Task: estimate the rev-vdW-DF2 result for the reaction Co(CO)* → Co* + CO* on Co/Si-terminated CoSi(100) precovered with 13.7 Si per nm² (supercell area of 1.17 nm²) (remark: the barrier may be too high, as the path starts above the reactants' lowest state; the saddle has no imaginary mode on a rigid slab).
Answer: Co-C distance in the transition state (breaking bond) 2.56 Å, net Bader charge on the adsorbate in the transition state -1.21 e and zero-point correction to the forward barrier -0.05 eV

Q: What does rev-vdW-DF2 give for the transfer of CH3CH(CH3)NC(CH2)NCH(CH3)CH3 from adsorbed Co(CH3CH(CH3)NC(CH2)NCH(CH3)CH3) onto the Si-terminated CoSi2(111) surface leaving Co as an adatom (remark: the saddle has no imaginary mode on a rigid slab; DFT didn't follow the whole path; the saddle is mainly another motion than the bond's breaking)?
A: The Co-C distance in the transition state (breaking bond) is 2.02 Å, the net Bader charge on the adsorbate in the transition state is -1.04 e and the zero-point correction to the forward barrier is 0.00 eV.